First-principles data

rev-vdW-DF2 on r2SCAN+rVV10 geometries run on free-standing monolayer h-BN with a single N vacancy, in a periodic sheet of 71 atoms finished: net spin moment = 1 μB
hybrid DFT (HSE06) run on N_O in amorphous In-Ga-Zn-O (In:Ga:Zn = 3:1:1), O site with d(O–Zn) = 2.07 Å and d(O–In) = 2.12, 2.16, 2.22 Å in the defect-free cell (remark: a learned potential made the glass; not checked against measurements, and a related check on crystals missed; one site in one model) finished: transition level above valence band (+1/-1) = 1.50 eV
BEEF-vdW on rescaled rev-vdW-DF2 geometries run on substitutional I on one Si site 3.1 Å below the Si-terminated C54-TiSi2(111) surface, shortest axis a, longest axis c (remark: the same calculation in rev-vdW-DF2 missed its lab check on pure metals; the clean surface is partly reconstructed) finished: substitution energy (I taken from gaseous HI minus ½ H2, Si returned to solid Si) = 2.91 eV, segregation energy (from the like site 4.4 Å deep, negative if this site is favored) = -0.01 eV
rev-vdW-DF2 run on cyclo[CH(SiI2)CHCHCHCH] on Ru/Si-terminated RuSi(110) in the CsCl structure type finished: longest C-C bond length within the adsorbate = 1.53 Å
scalar-relativistic r2SCAN run on Mn + Lu system (two neutral atoms in free space), for the lowest-energy unrestricted determinant found finished: expectation value of S² (0.7 Å apart) = 0.00, expectation value of S² (0.8 Å apart) = 0.00, expectation value of S² (0.9 Å apart) = 0.00, expectation value of S² (1 Å apart) = 0.00, expectation value of S² (1.1 Å apart) = 0.00, expectation value of S² (1.2 Å apart) = 0.00
rev-vdW-DF2//r2SCAN+rVV10 run on W(110) (clean surface), reaction Hf(NEtMe)4 → C12H31HfN4* + H* (by C-H scission; Hf(NEtMe)4 = tetrakis(ethylmethylamido)hafnium) at a full inhibitor layer of aniline (bound by aniline → C6H6N* + ½ H2; 2.0 per nm²), 1.48 nm² surface unit cell (remark: not checked against measurements) finished: reaction energy (from the separated reactants to the adsorbed products) = -1.12 eV
optB88-vdW//r2SCAN+rVV10 run on bare TiN(100) slab, reaction RuCp2 → C10H9Ru* + H* (by C-H scission, on the surface's metal atoms; RuCp2 = bis(cyclopentadienyl)ruthenium) at a full inhibitor layer of pyridine (bound by pyridine → C5H4N* + ½ H2; 4.5 per nm²), less one molecule per cell,, 1.78 nm² surface unit cell (remark: not checked against measurements; a higher saddle may lie on the way; from a constrained structure, not a true saddle; other bonds change too; the inhibitors move aside, over an unknown barrier) finished: transition-state energy (relative to the separated reactants) = 2.73 eV, activation barrier (from the adsorbed state) = 3.45 eV, shift of the transition-state energy by the inhibitor (inhibited less uninhibited surface, each at its best site) = 2.06 eV
LC-ωPBE-D3(BJ)/SMD//B3LYP-D4 run on aqueous cleavage of the Sn-O bond of Sn(CH3)(OH)2-OSn(OH)2CH3 (a cluster model of a tin-oxo resist) by acetic acid, explicit solvation by 3 further H2O, 1 mol dm⁻³ etchant, mechanism in which the metal first coordinates the new ligand (remark: this method missed its lab check; rough, as its top isn't a saddle; the metal has fewer neighbors than in many solids, so may react far more easily than its film; the metal may hold too few waters; ωB97M-V's barriers on metals are below measured ones; forms with a further bridge, which can be much lower, were left out) finished: Gibbs energy barrier at 25 °C (largest rise from the reactants or any minimum reached first) = 21.5 kJ/mol, log10 of the Eyring rate per bond in s⁻¹ (25 °C, 1 mol/L of etchant) = 9.0